DFT results

[DFT (PBEsol)] orthorhombic SrCdH4F8 [F222]: conduction-band effective mass = 0.61 m0
[HSE06 hybrid DFT] Sn6B3O9Br2Cl [R3]: conduction-band effective mass = 0.82 m0
[r²SCAN+rVV10] orthorhombic HgZn4Te5 [Imm2]: conduction-band effective mass = 0.09 m0
[r²SCAN-L] tetragonal RbK2OCl [P4/mbm]: conduction-band effective mass = 0.41 m0
[rVV10] rhombohedral Te2Se [R3m], isolated sheet, 1L: conduction-band effective mass = 0.10 m0
[LAK] B4As3P [P-43m]: conduction-band effective mass = 0.31 m0
[TASK] orthorhombic Cs2Rb2TeSe [Imma]: conduction-band effective mass = 0.39 m0
[HSE03+SOC] HfTeSe4 [C2/m] (remark: doubtful): conduction-band effective mass = 0.15 m0